Computed values

With r2SCAN, we obtain for Y$_{2}$Ni$_{4}$CuAs$_{3}$ in P-4m2, No. 115 a spectral width of the indefinite-permittivity range of 0.00 eV and an average interband ε₂ between 800 and 2500 nm of 32.